First-principles data

formula & space group & system & method & remark & result & expt. \\
\hline
Rb$_{2}$PdF$_{5}$ & P4/mmm & - & r2SCAN+rVV10 & - & site magnetic moment (max.) 0.42 μB; magnetisation μ$_{0M}$ 0.00 T; ferromagnetic stabilization energy relative to the lowest competing magnetic order -63 meV per magnetic atom & - \\
Sc$_{5}$GeS$_{5}$ & C2/m & - & r2SCAN+rVV10 & - & rigidity modulus 60 GPa; modulus of elasticity 146 GPa & - \\
ScNbO$_{4}$ & C2/c & - & r2SCAN meta-GGA & - & static dielectric constant 28.4 & - \\
Sc$_{6}$SiS$_{5}$(10$\bar{1}$) surface & C2/m & - & RPBE & on (10−1), N next to Sc, H to Sc and Si & activation barrier E$_{a}$ for dissociating gaseous NH$_{3}$ on the surface, calculated with the RPBE functional 0.53 eV; RPBE energy barrier for NH$_{3}$ dissociation from the molecularly adsorbed state 1.11 eV; NH$_{3}$ dissociation TS energy (RPBE) 0.532 eV; DFT-RPBE energy of side-by-side NH$_{3}$ dissociation products 0.02 eV & - \\
Y$_{2}$ZrN$_{3}$ & C2/m & - & r2SCAN meta-GGA & - & ρ$_{calc}$ 6.33 g cm⁻³; energy above the lowest-energy combination of other phases 3 meV per atom; cohesive energy of the solid 6.69 eV atom⁻¹; DOS at the Fermi level 0.18 per eV per atom & - \\
HgCdOSe & Pca21 & - & HSEsol & - & computed E$_{g}$ (direct) 0.26 eV; ρ$_{calc}$ 8.15 g cm⁻³; energy above the lowest-energy combination of other phases 122 meV per atom & - \\
Ge3TeSe2 & Cm & - & the study of doping limits (r2SCAN+rVV10, against HSE06's band edges) & - & p-type doping limit above the VBM -0.61 eV; n-type pinning energy below the CBM 0.53 eV; lower of the n-type and p-type doping limits -0.61 eV & - \\
Ta$_{2}$GaC MAX phase(0001) surface & - & - & r2SCAN meta-GGA & - & E$_{surf}$ 2.48 J m-2 & - \\
LTO La$_{2}$NiO$_{4}$ & - & $\mathrm{Fe_{i}}$ & r2SCAN+U & - & relaxation volume Ω$_{rel}$ of an interstitial iron atom 21.0 Å^3; total magnetic moment of the cell with one extra Fe atom relative to the pristine cell 2 μB & - \\
AlSiCN & Pmc2$_{1}$ & - & r2SCAN meta-GGA & - & volume per atom 10.4 A^3/atom & - \\
Sc$_{6}$Ga$_{2}$N & Fm$\bar{3}$m & - & r2SCAN meta-GGA & - & E$_{f}$ -0.83 eV atom⁻¹ & - \\
SrPtSi$_{3}$ & I4mm & - & r2SCAN meta-GGA & - & orientationally averaged coefficient of linear thermal expansion α$_{L}$ at room temperature from fully quasiharmonic r²SCAN calculations 11.9 ×10⁻⁶ K⁻¹; degree of cancellation of the positive thermal expansivity contribution by negative-γ phonon modes at room temperature (r2SCAN meta-GGA) 0.00 %; min. directional CLTE (r2SCAN, 300 K) 8.2 ×10⁻⁶ K⁻¹; largest principal thermal expansion coefficient at room temperature calculated with r2SCAN 12.8 ×10⁻⁶ K⁻¹ & - \\
antiperovskite Sc3InN & Pm-3m & - & r2SCAN+rVV10 & - & ρ$_{calc}$ 5.00 g cm⁻³; cohesive energy of the solid 5.33 eV atom⁻¹; DOS at the Fermi level 0.468 per eV per atom & - \\
In2SeS & P3m1 & (11-20) surface & r2SCAN meta-GGA & - & r2SCAN molecular adsorption energy of CH$_{4}$ -0.09 eV & - \\
Al$_{5}$Ge(100) surface & Cmmm & - & DFT (PBEsol) & - & E$_{surf}$ 0.92 J m-2 & - \\
Pt$_{4}$B$_{3}$ & C2/c & - & r2SCAN meta-GGA & - & rigidity modulus 33 GPa; modulus of elasticity 94 GPa & - \\
NdSI & R$\bar{3}$m & - & r2SCAN+rVV10 & - & ρ$_{calc}$ 4.97 g cm⁻³; energy above the lowest-energy combination of other phases -3 meV per atom & density 5.01 g/cm³ (rhombohedral, X-ray density) \\
GaNbO$_{4}$ & C2/m & - & G₀W₀@r2SCAN & - & computed smallest vertical QP gap minus fundamental QP gap (G₀W₀ without e–h interaction) 0.21 eV & - \\
Sr3Ir2O7 & P2/c & - & r2SCAN+rVV10 & - & E$_{f}$ -2.08 eV atom⁻¹ & - \\
Eu$_{4}$Bi$_{2}$O & I4/mmm & - & r2SCAN meta-GGA & - & ρ$_{calc}$ 8.35 g cm⁻³; energy above the lowest-energy combination of other phases -37 meV per atom; cohesive energy of the solid 3.99 eV atom⁻¹; DOS at the Fermi level 0.07 per eV per atom & - \\
Nd$_{2}$NiRu(100) surface & P2$_{1}$/m & - & r2SCAN meta-GGA & - & r2SCAN molecular adsorption energy of H$_{2}$S -0.57 eV & - \\
TlTaO$_{3}$ & C2/m & - & HSE06 hybrid DFT & - & computed band gap 3.79 eV & - \\
Ba3PbN & P6_3/mmc & - & r2SCAN meta-GGA & - & site magnetic moment (max.) 0.42 μB; magnetisation μ$_{0M}$ 0.06 T; magnitude of the spin polarization at the Fermi level 60 %; ferromagnetic stabilization energy relative to the lowest competing magnetic order 9 meV per magnetic atom & - \\
Th$_{2}$Zr$_{3}$Si$_{4}$ & P2$_{1}$/c & - & r2SCAN meta-GGA & - & total magnetic moment per atom 0.00 μB/atom & - \\